DFT results

We ran optB88-vdW//rev-vdW-DF2 on SiF3CH3 on the Si/Ti-terminated C54 TiSi2(131) surface (a < b < c setting) (remark: the same calculation in rev-vdW-DF2 missed its lab check) and found that its binding energy to the surface (negative if bound) is -0.87 eV and its formation energy relative to CH4(g), SiH4(g), HF(g) and H2(g) is -4.89 eV. We ran ωB97M-V//r2SCAN+rVV10 on O2 adsorbed on hydroxylated monoclinic ZrO2(-111), with 2.3 terminal OH, 2.3 bridging OH and 2.3 H2O per nm² (coverage 0.75 per nm², intact) (remark: not checked against measurements) and found that its ΔE_ads (negative means binding) is -0.21 eV. We ran r2SCAN+rVV10 on SiMe3Cl adsorbed on bare anatase TiO2(001) (coverage 0.78 per nm², intact) (remark: not checked against measurements; the real surface's reconstruction is left out; the surface is metastable, as it has a lower form; at best metastable, as a reacted form is lower in r2SCAN+rVV10) and found that its ΔE_ads (negative means binding) is -0.75 eV. We ran optB88-vdW//rev-vdW-DF2 on Si2Cl6 on the Si-terminated CoSi2(111) surface with a precoverage of 2.7 EtCp per nm² (1.49 nm² cell) (remark: the same calculation in rev-vdW-DF2 missed its lab check on clean surfaces) and found that its binding energy to the surface (negative if bound) is -0.62 eV. When CoCp(CO)2 adsorbed on fluorinated rutile SnO2(110), with 4.7 terminal F and 4.7 bridging F per nm² (coverage 0.78 per nm², intact) is calculated with rev-vdW-DF2//r2SCAN+rVV10 (remark: not checked against measurements; the gap nearly closes, so it's sensitive to the cell and method; depends on the slab's thickness), the ΔE_ads (negative means binding) is -1.55 eV. When CH2CHCH2-precovered Ir(111) (2.9 CH2CHCH2 per nm²) with adsorbed NO (1.03 nm² cell) is calculated with r2SCAN+rVV10//rev-vdW-DF2 (remark: the same calculation in rev-vdW-DF2 missed its lab check on clean surfaces), the binding energy to the surface (negative if bound) is -2.39 eV and the adsorption energy relative to that on the clean surface (positive = destabilized) is -0.13 eV. We ran optB88-vdW//rev-vdW-DF2 on H2O on chd-precovered Ru(10-15) (1.2 chd/nm²) (1.69 nm² cell, chd: 1,3-cyclohexadiene) (remark: the same calculation in rev-vdW-DF2 missed its lab check on clean surfaces) and found that its binding energy to the surface (negative if bound) is -0.66 eV. We ran r2SCAN+rVV10 on MeOH adsorbed on AlN(0001), with three F for every four top Al atoms (coverage 1.00 per nm², intact) (remark: not checked against measurements; the slab has an unscreened polarization field; a bond of the surface opens) and found that its ΔE_ads (negative means binding) is -2.50 eV. When Si2H6 adsorbed on Si-terminated NbSi2(10-12) precovered with 7.8 CH3 per nm² (1.53 nm² cell) is calculated with rev-vdW-DF2 (remark: this method missed its lab check on clean surfaces; the surface itself rearranges; an adsorbed state may be short-lived; it may split as it lands; may include a further rebuilding of the surface), the binding energy to the surface (negative if bound) is -0.27 eV. We ran r2SCAN+rVV10//rev-vdW-DF2 on an adsorbed Cl atom on the mixed Al–Co termination of CoAl(110) in the presence of preadsorbed P (5.5 atoms nm⁻²) (0.91 nm² cell) (remark: the same calculation in rev-vdW-DF2 missed its lab check on clean surfaces; the energy of spin polarization is rev-vdW-DF2's; the slab's lower magnetic state isn't used) and found that its binding energy to the surface (negative if bound) is -2.94 eV and its adsorption energy relative to that on the clean surface (positive = destabilized) is 1.05 eV. When aniline adsorbed on Si(100)-(2×1), with one Br on each dimer atom (coverage 0.85 per nm², intact) is calculated with HSE06-D3//r2SCAN+rVV10 (remark: not checked against measurements), the ΔE_ads (negative means binding) is -0.51 eV. When MoO2(acac)2 adsorbed on Mo(110) precovered with 1.7 acac per nm² (1.75 nm² cell, acac: acetylacetonate) is calculated with RPBE//rev-vdW-DF2 (remark: the same calculation in rev-vdW-DF2 missed its lab check on clean surfaces; the search may have missed a lower arrangement of the layer), the binding energy to the surface (negative if bound) is -1.21 eV. We ran r2SCAN+rVV10//rev-vdW-DF2 on Si3H8 adsorbed on Si-terminated MnP-type RhSi(011) (axes b < a < c) precovered with 4.4 PF3 per nm² (1.58 nm² cell) (remark: the same calculation in rev-vdW-DF2 missed its lab check on clean surfaces; it may split as it lands) and found that its binding energy to the surface (negative if bound) is -0.42 eV. We ran r2SCAN+rVV10 on Si2Cl6 adsorbed on Ge(100)-(2×1), with one OH and one H on each dimer, and every OH on the same side of the row (coverage 0.78 per nm², intact) (remark: not checked against measurements; partly dissociated, with a bond stretched by over 18%) and found that its ΔE_ads (negative means binding) is -0.82 eV. When Hf(NMe2)4 adsorbed on GaN(10-10), with one NH2 on each top Ga and one H on each top N (coverage 1.01 per nm², intact) is calculated with RPBE-D3//r2SCAN+rVV10 (remark: not checked against measurements), the ΔE_ads (negative means binding) is -1.10 eV. We ran rev-vdW-DF2//r2SCAN+rVV10 on C2H5OH adsorbed on clean NiO(100) (coverage 0.73 per nm², intact) (remark: not checked against measurements; no Hubbard U) and found that its ΔE_ads (negative means binding) is -0.81 eV. When RuO4/In0.5Ga0.5As(110), clean surface (coverage 0.69 per nm², intact) is calculated with r2SCAN+rVV10 (remark: this method missed its lab check; the alloy is an ordered stand-in; a bond of the surface opens), the ΔE_ads (negative means binding) is -2.97 eV. We ran rev-vdW-DF2 on Al(CH3)2Cl on the Al-terminated RuAl(100) surface with a precoverage of 2.5 EtCp per nm² (1.61 nm² cell) (remark: this method missed its lab check on clean surfaces; the search may have missed a lower arrangement of the layer) and found that its binding energy to the surface (negative if bound) is -0.83 eV. We ran RPBE//rev-vdW-DF2 on SiH2I2 adsorbed on Si-terminated TaSi2(10-12) precovered with 7.9 CH3O per nm² (1.53 nm² cell) (remark: the same calculation in rev-vdW-DF2 missed its lab check on clean surfaces; the surface itself rearranges; the layer rearranges into a lower form than its reference; an adsorbed state may be short-lived; it may split as it lands; the layer has a lower arrangement that the search missed; the search may have missed a lower arrangement of the layer; may include a further rebuilding of the surface) and found that its binding energy to the surface (negative if bound) is 0.22 eV. We ran optB88-vdW//rev-vdW-DF2 on the CH2CF2 adsorbate on Rh(100) (remark: the same calculation in rev-vdW-DF2 missed its lab check) and found that its binding energy to the surface (negative if bound) is -1.41 eV and its formation energy relative to CH4(g), HF(g) and H2(g) is 2.26 eV. We ran r2SCAN+rVV10//rev-vdW-DF2 on Al(C2H5)3 adsorbed on Al-terminated Al3Ti(110) precovered with 7.1 CH3 per nm² (1.4 nm² cell) (remark: the same calculation in rev-vdW-DF2 missed its lab check on clean surfaces; it may split as it lands; the layer has a lower arrangement that the search missed; the search may have missed a lower arrangement of the layer; the layer is metastable) and found that its binding energy to the surface (negative if bound) is -0.69 eV. When adsorbed SiH4 on the Ni-terminated δ-phase Ni2Si(100) slab (lattice parameters b < a < c) with a preadsorbed CO coverage of 5.7 nm⁻² (1.05 nm² cell) is calculated with optB88-vdW//rev-vdW-DF2 (remark: the same calculation in rev-vdW-DF2 missed its lab check on clean surfaces; the layer rearranges into a higher form than its reference, and a lower one may exist; it may split as it lands), the binding energy to the surface (negative if bound) is -1.25 eV and the adsorption energy relative to that on the clean surface (positive = destabilized) is 0.30 eV. When SiCl4 adsorbed on the Ni/Si-terminated (111) surface of NiSi precovered with 1.9 Me-amd per nm² (1.54 nm² cell, Me-amd: N,N'-dimethylacetamidinate) is calculated with RPBE//rev-vdW-DF2 (remark: the same calculation in rev-vdW-DF2 missed its lab check on clean surfaces; the search may have missed a lower arrangement of the layer), the binding energy to the surface (negative if bound) is 0.49 eV. We ran r2SCAN+rVV10//rev-vdW-DF2 on Si3H8 adsorbed on the Br-precovered (6.4 nm⁻²), Si-terminated (112) surface of tetragonal WSi2 (1.24 nm² cell) (remark: the same calculation in rev-vdW-DF2 missed its lab check on clean surfaces; the surface itself rearranges; the layer has a lower arrangement that the search missed) and found that its binding energy to the surface (negative if bound) is -0.44 eV and its adsorption energy relative to that on the clean surface (positive = destabilized) is 0.08 eV. When atomic Cl adsorbed on Ru/Si-terminated CsCl-type RuSi(110) precovered with 7.2 Cl per nm² (0.97 nm² cell) is calculated with RPBE//rev-vdW-DF2 (remark: the same calculation in rev-vdW-DF2 missed its lab check on clean surfaces), the binding energy to the surface (negative if bound) is -1.96 eV and the adsorption energy relative to that on the clean surface (positive = destabilized) is 0.56 eV. We ran RPBE//rev-vdW-DF2 on MeCpH adsorbed on Al-terminated D023-ZrAl3(110) (MeCpH: 1-methylcyclopentadiene) (remark: the same calculation in rev-vdW-DF2 missed its lab check) and found that its binding energy to the surface (negative if bound) is -0.18 eV and its E_f (vs. CH4(g), H2(g)) is 6.95 eV. When AsH3 on aminated monoclinic HfO2(001) bearing 3.8 nm⁻² bridging NH2 and 3.8 nm⁻² bridging OH (coverage 0.95 per nm², intact) is calculated with RPBE-D3//r2SCAN+rVV10 (remark: not checked against measurements; the surface is metastable, as it has a lower form), the ΔE_ads (negative means binding) is -0.36 eV. We ran rev-vdW-DF2 on Si2Cl6(ads) on (Co,Si)-terminated CoSi(100) with CO(ads) already present at 3.4 nm⁻² (1.17 nm² cell) (remark: this method missed its lab check on clean surfaces) and found that its binding energy to the surface (negative if bound) is -1.11 eV. When H2* on Al-terminated θ-CuAl2(001) with 7.5 I* per nm² already present (1.46 nm² cell) is calculated with rev-vdW-DF2 (remark: this method missed its lab check on clean surfaces; the surface itself rearranges; may include a further rebuilding of the surface), the binding energy to the surface (negative if bound) is -0.06 eV and the adsorption energy relative to that on the clean surface (positive = destabilized) is -0.01 eV. We ran r2SCAN+rVV10//rev-vdW-DF2 on MoBr4 adsorbed on the Si-terminated Mo3Si(110) surface pre-covered by 7.4 Cl nm⁻² (1.35 nm² cell) (remark: the same calculation in rev-vdW-DF2 missed its lab check on clean surfaces; the layer rearranges into a higher form than its reference, and a lower one may exist) and found that its binding energy to the surface (negative if bound) is -0.88 eV. When EtOH adsorbed on hydroxylated α-Al2O3(1-102), with 4.1 terminal OH and 4.1 bridging OH per nm² (coverage 0.82 per nm², intact) is calculated with r2SCAN+rVV10 (remark: not checked against measurements), the ΔE_ads (negative means binding) is -1.90 eV. When ZrCl4/InAs(110), clean surface (coverage 0.64 per nm², intact) is calculated with ωB97M-V//r2SCAN+rVV10 (remark: the same calculation in r2SCAN+rVV10 missed its lab check), the ΔE_ads (negative means binding) is -1.39 eV.